DFT results

GaZr4C2 in P63/mmc, no. 194 | r2SCAN meta-GGA | G-modulus 80 GPa | modulus of elasticity in tension 200 GPa
Sc3CO2 in C2/c, no. 15 | r2SCAN meta-GGA | ΔE_f -2.6 eV per atom
InNb3O9 in Pmc21 | TASK | calculated min. direct gap minus E_g (TASK mGGA) 0.00 eV
orthorhombic palladium diselenide in Pbca, no. 61 | r2SCAN+rVV10 | crystallographic density D_x 6.69 g/cm³ | energy above the lowest-energy combination of other phases 9 meV/atom | crystal binding energy relative to isolated atoms 3.60 eV per atom | electronic DOS g(E_F) 0.04 per eV per atom; vs observed: density 6.77 g/cm³ (distorted pyrite-type orthorhombic)